DFT results

Task: estimate the PET-OMat-S (machine-learned potential) result for TiWAl4 (Amm2).
Answer: shear modulus (Hill average) 65.07 GPa and Young's modulus (Hill average) 166.2 GPa

Q: What does PBEsol give for HfSnS4 (Imma)?
A: The shear modulus (Hill average) is 26.72 GPa, the Young's modulus (Hill average) is 65.91 GPa, the highest zone-centre vibration of the computed cell is 332.3 cm⁻¹, the Poisson's ratio (Hill average) is 0.233, the longitudinal speed of sound in a polycrystal is 3.867 km/s and the transverse speed of sound in a polycrystal is 2.281 km/s.

Task: estimate the MACE-MPA-0+D3(BJ) (machine-learned potential) result for Ge2N2O (Cmc21).
Answer: shear modulus (Hill average) 51.72 GPa and Young's modulus (Hill average) 129.1 GPa

Q: What does MACE-MPA-0 (machine-learned potential) give for trigonal LiNbO3?
A: The shear modulus (Hill average) is 43.05 GPa, the Young's modulus (Hill average) is 112.1 GPa, the elastic constant C11 is 170.8 GPa, the elastic constant C12 is 58.45 GPa, the elastic constant C13 is 50.81 GPa and the elastic constant C33 is 186.8 GPa.
When LiNbO3 (R3c) is measured, the shear modulus is 68 GPa, the Young's modulus is 170 GPa, the C11 is 203 GPa (single crystal, constant field), the C12 is 55 GPa (single crystal, 298 K), the C13 is 75 GPa (single crystal, constant field) and the C33 is 245 GPa (single crystal, constant field).

Task: estimate the SevenNet-l3i5+D3(BJ) (machine-learned potential) result for ordered In0.6Al0.4P0.4As0.6 (R3m).
Answer: shear modulus (Hill average) 29.80 GPa, Young's modulus (Hill average) 77.27 GPa, elastic constant C11 108.0 GPa, elastic constant C12 42.10 GPa, elastic constant C13 39.01 GPa and elastic constant C33 113.6 GPa

Q: What does PET-OMat-S (machine-learned potential) give for Cd2PbHg3S3Se3 (P31m)?
A: The shear modulus (Hill average) is 10.42 GPa, the Young's modulus (Hill average) is 28.92 GPa, the highest zone-centre vibration of the computed cell is 268.7 cm⁻¹ and the energy of mixing from CdHgSSe and PbHgSSe in the P3m1 structure is -4.411 meV/atom.

Task: estimate the PET-OMat-S+D3(BJ) (machine-learned potential) result for PbTiCl3I3 (P3).
Answer: shear modulus (Hill average) 3.79 GPa, Young's modulus (Hill average) 9.88 GPa, elastic constant C11 18.54 GPa, elastic constant C12 7.25 GPa, elastic constant C13 1.87 GPa and elastic constant C33 17.51 GPa

Task: estimate the PBE result for ordered TaAs0.25P0.75 (C2).
Answer: shear modulus (Hill average) 117.5 GPa, Young's modulus (Hill average) 294.2 GPa, highest zone-centre vibration of the computed cell 402.1 cm⁻¹, energy of mixing from TaAs and TaP in the I41md structure 12.08 meV/atom, Poisson's ratio (Hill average) 0.252 and longitudinal speed of sound in a polycrystal 5.584 km/s